Simulation summary

| compound | space group | theory | result |
|---|---|---|---|
| Cu₆MgOF₁₁ | P1 | r2SCAN+U | 3d-projected electron count per Cu site in the occupied bands 9.3; centre of gravity of the occupied Cu 3d states with respect to the top of the valence band -4.16 eV; 2p-projected electron count per O site in the occupied bands 5.2; centre of gravity of the occupied O 2p states with respect to the top of the valence band -4.49 eV; 2p-projected electron count per F site in the occupied bands 5.7; centre of gravity of the occupied F 2p states with respect to the top of the valence band -5.13 eV |
| C18H13NO2 | P-1 | r2SCAN+rVV10 | 2p-projected electron count per N site in the occupied bands 3.1; centre of gravity of the occupied N 2p states with respect to the top of the valence band -5.70 eV |
| Cs2La2Ti3O10 | Fmm2 | r2SCAN meta-GGA | 5p-projected electron count per Cs site in the occupied bands 5.9; centre of gravity of the occupied Cs 5p states with respect to the top of the valence band -7.23 eV; 5d-projected electron count per La site in the occupied bands 1.1; centre of gravity of the occupied La 5d states with respect to the top of the valence band -2.69 eV; 4f-projected electron count per La site in the occupied bands 0.2; centre of gravity of the occupied La 4f states with respect to the top of the valence band -1.65 eV |
| tantalum digermanide (TaGe₂) | I4/mmm | r2SCAN meta-GGA | 5d-projected electron count per Ta site in the occupied bands 4.2; occupied Ta 5d band centre relative to EF -2.29 eV; 4s-projected electron count per Ge site in the occupied bands 1.4; occupied Ge 4s band centre relative to EF -8.35 eV; 4p-projected electron count per Ge site in the occupied bands 2.7; occupied Ge 4p band centre relative to EF -3.63 eV |